crystal, symmetry, case, theory, remark, result
diamond(100)-(2×1) with each dimer atom capped by one H, -, "etch step (*C)2(*CH)CH + NF2(g) → (*C)2(*CH)C• + NHF2(g) (NF2• taking H), 1.01 nm² slab model", transition-state theory on rev-vdW-DF2//r2SCAN+rVV10, r2SCAN+rVV10 missed its lab check on barriers; semilocal DFT tends to lower or remove radicals' barriers; the products lie above the transition state, "log₁₀[r(1 Torr, 25 °C)/s⁻¹] for reaction from the gas phase (r per free site) -10.3; log₁₀[r(1 Torr, 250 °C)/s⁻¹] for reaction from the gas phase (r per free site) -4.9; log₁₀[r(1 Torr, 600 °C)/s⁻¹] for reaction from the gas phase (r per free site) -1.8; log10(k/s⁻¹) for barrier crossing from the adsorbed state at 25 °C -2.0"
amorphous indium-gallium oxide (2:1 In:Ga), -, "O atom (bonded to 2 In and 1 Ga; 3.79 Å from the defect) at interstitial H (charge -1; as H on metal; nearest metals Ga at 1.6 Å, In at 2.3 Å, In at 2.9 Å, In at 3.5 Å and In at 3.6 Å)", r2SCAN, such values missed their lab check; a learned potential made the glass; usually not the lowest form at this charge; includes a lasting rearrangement of the glass, oxygen-17 quadrupolar coupling C_Q 5.43 MHz; asymmetry parameter η of the electric field gradient tensor 0.33
Zr adatom at a close-packed Nb(110) step, -, -, transition-state theory on PBEsol, "the same calculation in r2SCAN+rVV10 missed its lab check on barriers; the prefactor is assumed, and may be tenfold off", per-path rate constant for interlayer exchange down the step at 25 °C 1900 s⁻¹; per-path rate constant for interlayer exchange down the step at 100 °C 120000 s⁻¹; per-path rate constant for interlayer exchange down the step at 250 °C 1.5e+07 s⁻¹; per-path rate constant for interlayer exchange down the step at 400 °C 2.1e+08 s⁻¹
gaseous Ti(OMe)4(SMe2), -, name: (dimethyl sulfide)tetramethoxotitanium, binary-encounter-Bethe (BEB) theory on Hartree-Fock orbitals with an ωB97M-V threshold, not checked against measurements, "rate coefficient for ionization by electron impact (Maxwell–Boltzmann distribution, k_BT_e = 2 eV) 5.8e-16 m³/s; rate coefficient for ionization by electron impact (Maxwell–Boltzmann distribution, k_BT_e = 3 eV) 4.7e-15 m³/s; rate coefficient for ionization by electron impact (Maxwell–Boltzmann distribution, k_BT_e = 5 eV) 3.3e-14 m³/s; rate coefficient for ionization by electron impact (Maxwell–Boltzmann distribution, k_BT_e = 10 eV) 1.8e-13 m³/s"
B4 zinc oxide, -, "point defect Ni_{i}, charge state +2, 2 unpaired electrons", PBEsol (partly with r2SCAN force constants) + T-matrix, not checked against measurements; the defect's scattering is probably a little low; a charged defect's resonance can depend on the cell's size; leaves out scattering by the defect's spin or reorientation, "minimum resonant phonon-scattering frequency, sharp or broad, from the phase shifts δ(ω) 2.2 THz"
alpha-quartz germanium dioxide, P3121, "Al_{Ge}–N_{O} center, charge-state-specific ground-state geometry", HSE06, the supercell may bias an open shell's anisotropy; depends on the cell's size; not checked against measurements, "ΔE^f (q = +1, EF = Ev, hydrostatic, ΔV/V0 = -1.5%) -17 meV; ΔE^f (q = +1, EF = Ev, hydrostatic, ΔV/V0 = +1.5%) 19 meV; change in defect formation energy at -2% biaxial strain in the (001) plane for charge state +1, with the Fermi level at the VBM 95 meV; change in defect formation energy at +2% biaxial strain in the (001) plane for charge state +1, with the Fermi level at the VBM -69 meV; change in defect formation energy at -1% strain under uniaxial stress along [100] for charge state +1, most favorable orientation, Fermi level at the VBM -35 meV; change in defect formation energy at +1% strain under uniaxial stress along [100] for charge state +1, most favorable orientation, Fermi level at the VBM -53 meV"
decomposition of surface-bound RhCl(CO)2 to surface-bound Rh(CO)2 and Cl on Si-terminated MnP-type RhSi(011) (b < a < c) bearing an I precoverage of 7.6 per nm², -, lateral cell area: 1.58 nm², rev-vdW-DF2, the saddle is mainly another motion than the bond's breaking, "Rh-Cl separation at the saddle point for the dissociating bond 2.58 angstrom; magnitude of the TS imaginary frequency with the slab atoms held fixed 31 cm-1; net Bader charge of the adsorbate at the transition state -0.43 e; ZPE correction to Ea,fwd -0.01 eV"
Si0.5Ge0.5(100)-(2 × 1) with singly H-capped dimer atoms and 4.9 × 10¹⁴ cm⁻² of H replaced by Cl, -, "recoil ejection of GeCl from the surface, kick along the outward normal to the group GeCl as a whole, which has 2 Ge-Si and 1 Ge-Ge bonds to the surface and whose Ge lies 2.10 Å below the highest atom, 1.22 nm² cell at 0 K", HSE06 on r2SCAN geometries, not checked against measurements, ΔE for removal of neutral GeCl to infinity (all atoms frozen) 5.27 eV
tantalum (Ta), Im-3m, "zirconium replacing tantalum at the pure screw (1/2)⟨111⟩ dislocation, b = 1/2⟨111⟩, line direction ⟨111⟩, defect spacing of 8.5 Å along the line", RPBE on PBEsol geometries, the same calculation in r2SCAN missed its lab check, "segregation energy to the dislocation, sign chosen so that positive means attraction 0.20 eV"
"aqueous conversion of [Co(CH2N5)(CH3N5)(OH)(H2O)3]⁺ (octahedral, singlet, ligand bound by 2 ring N, protonated at ring N) to [Co(CH2N5)2(H2O)4]⁺ (octahedral, singlet, ligand bound by 2 ring N)", -, "balanced by liquid water; ligand, in any protonation state: 5-aminotetrazolate", ωB97M-V/SMD//B3LYP-D4 with no outer waters, not checked against measurements, "standard Gibbs energy change (ΔG°, 25 °C) 16.4 kJ/mol"
amorphous In-Ga-Zn oxide (In:Ga:Zn = 1:4:1), -, "In atom (bonded to 6 O; 3.46 Å from the defect) at interstitial H (charge -1; as a hydroxyl; nearest metals Ga at 2.3 Å, Ga at 2.5 Å, Ga at 2.5 Å, Ga at 2.9 Å and In at 3.3 Å)", r2SCAN, "not checked against measurements; a learned potential made the glass; metals trap two of the electrons, and in HSE06 such forms are almost never as stable as charge +1; includes a lasting rearrangement of the glass; without the cell's charged background, about 0.2 eV higher per unit of positive charge; with the core hole its sign may differ", "initial-state chemical shift of the In 1s binding energy from its mean in the defect-free film -0.20 eV; In 1s binding energy shift in the initial-state approximation, relative to the same atom without the defect 0.12 eV"
4H-silicon carbide, P63mc, "Ga_{Si}–Vac_{C} center, 4H polytype, charge 0, spin 1/2, on the hexagonal site of Si and the quasi-cubic site of C, about Cs symmetry, nucleus: Si with 3 C at 1.87 to 1.89 Å, with the most spin", DD-PBE0 on HSE06 geometries, the isotropic part lacks core polarization, isotropic hyperfine interaction with the ²⁹Si nucleus -378 MHz; axial spin-dipolar term b of the ²⁹Si A-tensor (A∥ = a_iso + 2b) -45.9 MHz